## β-phase Si₃N₄(0001) with surface densities of 6.0 nm⁻² for fluorine and 6.0 nm⁻² for NH, top Si atom (originally bonded to 3 N and 1 F) carrying 1 acnac (the surface has 1 F fewer; acnac = 4-iminopent-2-en-2-olate), in-plane supercell area: 1.50 nm2
r²SCAN+rVV10 results
Bader partial charge on the silicon atom: 3.23 e
Q_Bader(ligands, total): -0.80 e
outward relaxation of the Si atom: 0.05 Å
minimum Si-surface bond length: 1.70 Å
number of surface bonds retained by the Si atom: 3